Calculated properties

formula	system	theory	remark	log10 θ_mol,eq (fractional, non-reactive) at 250 °C
wurtzite CoO(0001) with 5.7 bridging OH per nm² (a model of cobalt's native oxide)	bis(tert-butylimido)bis(dimethylamido)molybdenum adsorbed, 1.40 nm² cell, gas at 10 Pa	transition-state theory on rev-vdW-DF2//r2SCAN+rVV10	not checked against measurements; this method nearly closes the oxide's gap	-6.4
bare Pt(111)	tris(acetylacetonato)ruthenium adsorbed, 1.67 nm² cell, gas at 10 Pa	transition-state theory on optB88-vdW//r2SCAN+rVV10	not checked against measurements; its electronic state is in doubt; the adsorbed molecule has a nearly broken bond	0.0